DFT results

CH₇P₇O₄ (Pc), under an applied pressure of 1.5 GPa
functional: HSE06+D3(BJ)
remark: doubtful
hole mass (harmonic mean over directions): 1.264 m_e

Ag2 Cl6 Sn1 (R3̄), -3% (0001) biaxial strain, out-of-plane dimension fixed
functional: mTASK
remark: doubtful
hole mass (harmonic mean over directions): 2.268 m_e

Mg2BeCd3Se6 (P3m1)
functional: LDA
hole mass (harmonic mean over directions): 0.289 m_e

Al2 Ba1 Ga2 O7 (P6₃/m), under an applied pressure of 4.5 GPa
functional: TASK
hole mass (harmonic mean over directions): 2.231 m_e

YOCl (Pmmn)
functional: MGGAC
hole mass (harmonic mean over directions): 1.829 m_e

C₇H₈N₄Te (P2₁), (010)-plane biaxial strain: -3%
functional: rVV10
remark: doubtful
hole mass (harmonic mean over directions): 2.799 m_e

Au1 Ga3 O6 (P1̄), with the lattice vectors of Sc₃AuO₆
functional: PBEsol
remark: doubtful
hole mass (harmonic mean over directions): 2.371 m_e

C₁₆H₂₄I₄CuN₂ (C2)
functional: HSE06+D3
remark: doubtful
hole mass (harmonic mean over directions): 4.445 m_e